Calculated properties

Q: What does r2SCAN+rVV10 give for the reaction O-Sb(OEt)2* + H → O-Sb(OEt)(OCHMe)* + H2 (hydrogen abstraction by a radical; following O-H* + Sb(OEt)3 → O-Sb(OEt)2* + EtOH; the grafted Sb is bonded to one O of the surface) on hydroxylated α-cristobalite SiO2(101) with 4.9 single silanols per nm² (1.63 nm² cell)?
A: The d(H–H) at the TS (bond formed) is 1.08 Å, the d(C–H) at the TS (bond cleaved) is 1.23 Å and the lower bound on the imaginary frequency of the transition state is 814 cm-1.

Q: What does r2SCAN+rVV10 give for the reaction AsH2* + H* → AsH* + H2(g) (elimination from an adsorbed fragment; the group's H leaves with the other site's H) at two bonded surface atoms (Ga-AsH2 and P-H) on GaP(110) slab, otherwise clean (1.25 nm² cell)?
A: The H–H separation in the transition state (bond formed in the reaction) is 0.89 Å, the TS bond length of the scissile As-H bond is 1.88 Å, the TS bond length of the scissile P-H bond is 1.98 Å and the lower bound on the imaginary frequency of the transition state is 327 cm-1.

Q: What does r2SCAN+rVV10 give for the reaction GeH4(g) + H* → GeH3* + H2(g) (exchange with a surface group; the molecule's H atom bonds to the surface group's H atom, and the rest of the molecule stays on the surface) at a surface In atom on InN(0001) with adsorbed H (H on three top atoms in four, 1.30 nm² cell)?
A: The d(H–H) at the TS (bond formed) is 1.07 Å, the d(Ge–H) at the TS (bond cleaved) is 1.80 Å, the d(In–H) at the TS (bond cleaved) is 1.89 Å and the lower bound on the imaginary frequency of the transition state is 738 cm-1.